Simulation summary

Within LAK with a full core hole on r2SCAN geometries, an O atom (neighbours Ga at 1.89 Å (which has 4 O), Ga at 1.96 Å (4 O), Ga at 2.01 Å (4 O); 1.77 Å from the defect) at an O vacancy (charge +2; the missing O was bonded to 2 Ga and 1 Zn; nearest metals Ga at 1.8 Å, Ga at 2.0 Å, Zn at 2.3 Å, Zn at 3.0 Å and Zn at 3.7 Å) in amorphous InGaZnO4 of low density (5.24 g/cm³) (1 eV broadening, energy scale calibrated to ZnO's measured peak) (remark: such values missed their lab check; a learned potential made the glass; includes a lasting rearrangement of the glass) is found to have an oxygen K-edge photoabsorption onset (defined by σ reaching 0.25 Mb) of 532.29 eV, an E_centroid (O K-edge XAS, 528–548 eV) of 538.31 eV and an O K-edge absorption peak energy (single peak) of 534.2 eV.